With B3LYP-D4/C-PCM with no outer waters, we obtain for aqueous [Rh(C3H4N2)(OH)(H2O)4]²⁺ (octahedral, singlet, ligand bound by 1 ring N, protonated at ring N; ligand, in any protonation state: imidazole) a O-H bond length of the most positive H of 0.975 Å, a zero-point energy of 500.4 kJ/mol and a coordination number of Rh of 6.
With HSE06 hybrid DFT, we obtain for H_i in a-In-Ga-Mg-O (In:Ga:Mg = 1:1:1) (remark: a learned potential made the glass; probably too shallow; leaves out levels buried in the valence band) a standard deviation over sites of the filled Kohn-Sham level of H (charge -1) of 0.24 eV.
Calculations on the gas-phase ion-pair formation e⁻ + Pt(OH)(acac) → Pt(OH)⁺ + acac⁻ + e⁻ (acac: acetylacetonato) with PBE0-D3(BJ)//ωB97X-D3(BJ) (remark: not checked against measurements) yield a thermochemical threshold energy at 0 K of 9.93 eV.
Calculations on indium-site zirconium (Zr_In) in rhombohedral IGZO (No. 160) (ordered model, q = +1, n_def = 1×10²⁰ cm⁻³, without phonon-carrier scattering) with r2SCAN + T-matrix and Boltzmann transport (remark: this method missed its lab check on dopants that give free carriers; the defect's scattering is probably a little low; the change in the bonds probably reaches beyond the atoms calculated; the real, disordered material conducts heat much less well) yield a mean phonon-defect scattering rate (0.5 THz) of 0.0039 ns⁻¹, a mean phonon-defect scattering rate (1 THz) of 0.063 ns⁻¹ and a mean phonon-defect scattering rate (1.5 THz) of 0.34 ns⁻¹.
With r2SCAN meta-GGA, we obtain for a Ga atom (bonded to 4 O; 4.00 Å from the defect) at an O vacancy holding two H (charge 0; as two H on metals; the missing O was bonded to 2 In and 2 Zn; nearest metals Zn at 1.8 Å, In at 2.2 Å, In at 2.4 Å, Zn at 2.6 Å and Ga at 3.3 Å) in In-Ga-Zn oxide (amorphous, 1:1:2 metal atomic ratio) (remark: such values missed their lab check; a learned potential made the glass) a quadrupole coupling C_Q of ⁷¹Ga of 15.5 MHz and a field-gradient asymmetry η of 0.78.
With r2SCAN + transition-state theory with a kT/h prefactor, we obtain for a Ga dangling bond (backed by three N) near the interface of Si3N4 on the polar faces of Al0.25Ga0.75N (0.6 Å into the Al0.25Ga0.75N from interface 1, the metal face, (0001), of Al0.25Ga0.75N against Si3N4, total charge 0, reaction: Ga-H → bare Ga + H on a nearby anion) (remark: one path at one site in one model; a route with other bond changes is lower; not checked against measurements) a log10 of the zero-point-corrected forward rate per second (at 125 °C) of -18.9 and a log10 of the zero-point-corrected forward rate per second (at 400 °C) of -5.7.
With r2SCAN+rVV10, we obtain for Si(OEt)4 adsorbed on a free monolayer of WS2 (undissociated, 0.72 molecules/nm²) a deformation energy of the surface of 0.00 eV, a deformation energy of the adsorbate of 0.03 eV, an interaction energy of the deformed adsorbate and surface of -0.74 eV and a nonlocal dispersion term of the adsorption energy of -0.57 eV.
Calculations on the 90 O atoms in amorphous In-Zn oxide (In:Zn = 1:1) (defect-free, quenched sample 5) with r2SCAN meta-GGA (remark: such values missed their lab check; a learned potential made the glass) yield a mean size of the quadrupole coupling C_Q of ¹⁷O (over all) of 2.74 MHz, a mean size of the quadrupole coupling C_Q of ¹⁷O (over the 16 bonded to 3 metals) of 4.16 MHz, a mean size of the quadrupole coupling C_Q of ¹⁷O (over the 71 bonded to 4 metals) of 2.47 MHz and a mean size of the quadrupole coupling C_Q of ¹⁷O (over the 3 bonded to 5 metals) of 1.58 MHz.
With r2SCAN molecular dynamics, we obtain for the recoil ejection of Al from the surface of bare (100) face of Al (surface-normal outward recoil, Er = 12.36 eV, Al with 12 Al-Al bonds to the surface, 2.03 Å below the topmost atom, lateral cell 1.27 nm², 0 K, one trajectory) a gain in potential energy (at 51.96 fs) of 4.25 eV, a gain in potential energy (at 60.12 fs) of 5.02 eV, a gain in potential energy (at 70.64 fs) of 6.79 eV, a gain in potential energy (at 80.14 fs) of 7.64 eV, a gain in potential energy (at 92.55 fs) of 7.04 eV and a gain in potential energy (at 106.24 fs) of 7.64 eV.
Calculations on magnesium-site molybdenum (Mo_Mg) in cubic ordered Mg0.25Zn0.75Se (No. 215) (ordered alloy) with DD-RSH-CAM yield an emission width at 300 K (hole capture at charge 0) of 0.38 eV.
Calculations on a surface In atom (bonded to 3 As, and to N of the adsorbate; 0.3 Å below the adsorbate-free surface's top heavy atom; one of 2 alike) beside the adsorbed product of the step N2H4 → NHNH2* + H* (N2H4 dissociates at a bond to H) on bare (110) face of InAs (coverage = 0.64/nm2) with r2SCAN ΔSCF on r2SCAN+rVV10 geometries (remark: its lab check passed, but had no case like this; the product may have lower forms) yield a core-level In 3d5/2 binding-energy shift (relative to the substrate's own line) of -0.05 eV, an initial-state part of the In 3d5/2 shift (relative to the substrate's own line) of -0.30 eV and a final-state (screening) part of the In 3d5/2 shift (relative to the substrate's own line) of 0.25 eV.
With PBEsol on rescaled r2SCAN geometries, we obtain for a freestanding 0.59-nm-thick (001)-oriented thin film of tetragonal tantalum monoarsenide (No. 109) (thickness: 4 atomic layers, termination: asymmetric (Ta on top), adsorbate: F (ordered, top side only), coverage: 8.4 atoms/nm²) a density of states at the Fermi level (per atom of the conductor) of 0.614 states/(eV atom).
With r2SCAN meta-GGA, we obtain for yttrium-site nickel (Ni_Y) in cubic yttrium sesquioxide (No. 206) (Y site type: 6 × O at mean 2.28 Å, spin polarization 0 μB at q = +1 and 1 μB at q = 0) (remark: this method missed its lab check) a transition level above valence band (+1/0) of 0.94 eV and a transition level below conduction band (+1/0) of 3.73 eV.
Calculations on hafnium-site mercury (Hg_Hf) in m-hafnium(IV) oxide (charge -3, spin 1/2, about C1 symmetry, nucleus: Hg with 6 O at 2.28 to 2.59 Å, part of the defect and with the most spin) with PBEsol on HSE06 geometries (remark: this charge is never the stable one) yield a net spin on the atom (in its Voronoi cell) of 0.392 electrons.
Calculations on the reaction SnCl2(g) + H* → SnHCl2* (insertion in a surface bond) at a surface Si atom on H-passivated Si(111) (slab area 1.15 nm² per cell) with r2SCAN+rVV10 (remark: not checked against measurements) yield an adsorption energy before reaction (negative if bound) of -0.47 eV and a reaction energy (from the separated reactants to the product) of -0.47 eV.
Calculations on the aqueous oxidation of the Ge-H bond of GeH2(SiH3)-H (a cluster model of SiGe) by H2O2 with HCl (3 further explicit waters, etchant at 1 mol/L, its parts already together, one-step oxidation) with ωB97M-V/SMD//B3LYP-D4 (remark: this method missed its lab check) yield a Gibbs energy of the reactant complex relative to the separated reactants (25 °C) of 27.8 kJ/mol and a Gibbs energy of the product complex relative to the separated reactants (25 °C) of -348.9 kJ/mol.